DFT (r2SCAN) run on MoPd2Pt3 intermetallic [No. 65] finished: elastic constant C11 = 333 GPa, elastic constant C12 = 213 GPa, elastic constant C13 = 195 GPa, elastic constant C22 = 341 GPa, elastic constant C23 = 205 GPa, elastic constant C33 = 347 GPa
DFT (r2SCAN) run on scandium hafnium titanium antimonide ScHfTi2Sb2 [No. 107] finished: ΔH_f = -0.7 eV/atom
DFT (r2SCAN) run on MgNi3Al2 [P4/mmm] finished: product of resistivity and electron mean free path along the least favourable axis = 12.3 ×10⁻¹⁶ Ω m²
DFT (r2SCAN) run on Gd6SeO12 [No. 148] finished: largest local spin moment inside an integration sphere = 6.82 Bohr magnetons
DFT (r2SCAN) run on ordered Zr0.5Ti0.5Fe2 [No. 164] finished: average Bader volume per Zr atom = 14.2 Å^3, average Bader volume per Ti atom = 11.3 Å^3, average Bader volume per Fe atom = 14.8 Å^3
r2SCAN+U run on bismuth uranium oxide BiU3O4 [No. 123] finished: μ_0M = 0.58 T, spin polarisation at the Fermi level = 78 %
DFT (r2SCAN) run on La3Mg3Ir2Pt intermetallic [No. 189] finished: abs(C_Q) for Mg = 3.56 MHz, highest-frequency Mg NQR line = 1.00 MHz
r2SCAN+U run on strontium titanium oxide Sr2Ti6O13 [No. 12] finished: n(Ti 3d) per atom summed over filled states = 2.0, Ti 3d-band center vs. VBM (occupied states) = -5.27 eV, n(O 2p) per atom summed over filled states = 5.0, O 2p-band center vs. VBM (occupied states) = -5.03 eV
DFT (r2SCAN) run on scandium indium germanide ScInGe [No. 63] finished: ε_2 at 3 eV excluding the intraband (Drude) term = 18, ε_2 at 5 eV excluding the intraband (Drude) term = 8.8
DFT (r2SCAN) run on TlOsF6 [R-3m] finished: atomic volume = 17 A^3/atom
r2SCAN+rVV10 run on rubidium cadmium tin selenide Rb2CdSnSe4 [No. 121] finished: energy offset between the first and second valence bands = 0.00 eV
DFT (r2SCAN) run on Ta3Ge [P42/n] finished: average Bader volume per Ta atom = 16.9 Å^3, average Bader volume per Ge atom = 18.2 Å^3